First-principles data

DFT (PBEsol) run on orthorhombic AgAl (Pmma) finished: DOS within ~0.2 eV of E_F = 0.196 states/eV per atom, mean Fermi velocity ⟨v_F⟩ = 9.072 10⁵ m/s, Drude plasma energy ħω_p averaged over directions = 6.149 eV, ρ × λ (directional average) = 14.97 10⁻¹⁶ Ω m²
hybrid DFT (HSE06) run on tetragonal Cs₂NbF₄ (I4/mmm) (remark: doubtful: this method may have relaxed the cell to another structure than the given one) finished: Γ-point frequency of the computational cell's topmost phonon branch = 401.2 cm-1
DFT (PBEsol) run on tetragonal ZrZnGa₂ (P4/mmm) (remark: without LO-TO splitting) finished: highest Γ-point phonon frequency = 243 cm-1
DFT (r2SCAN) run on LaAu2Si2 (I4/mmm) (remark: without LO-TO splitting) finished: highest Γ-point phonon frequency = 416 cm-1
SevenNet-0 (machine-learned potential) run on rhombohedral Sr₃Lu₄O₉ (R3) finished: V/N = 15 A^3/atom
DFT (r2SCAN) run on Ga2AlBP4 (I-42m) finished: cell parameter a = 5.255 angstrom, lattice parameter c = 10.35 angstrom, ρ_calc = 3.500 g/cm^3, mean NN distance = 2.146 angstrom, Ga–neighbour distance averaged over the 4 closest atoms = 2.340 angstrom
DFT (PBEsol) run on RhIrCu6 (P4/mmm) finished: second-order elastic constant C44 = 102.2 GPa, Poisson's ratio (Voigt–Reuss–Hill average) = 0.373, aggregate compressional wave velocity V_P = 4.921 km/s, S-wave velocity of the polycrystalline material = 2.213 km/s, Debye temperature from elastic wave velocities = 324.4 K
BEEF-vdW run on monoclinic MgCd₄Te₂S₃ (Cm) finished: enthalpy of mixing ΔH_mix from the Imm2 end members MgCd₄Te₅ and MgCd₄S₅ = 34.94 meV atom⁻¹
hybrid DFT (HSE06) run on cubic CrNi₃S₄ (P4̄3m) finished: V/N = 17 A^3/atom
DFT (PBEsol) run on HgZn7Se8 (P3m1) finished: V/N = 23 A^3/atom
hybrid DFT (HSE06) run on Cs2MgH4 (I4/mmm) (remark: without LO-TO splitting) finished: highest Γ-point phonon frequency = 1037 cm-1
hybrid DFT (HSE06) run on triclinic MgCdZnS₃ (P1) finished: theoretical band gap = 3.3 eV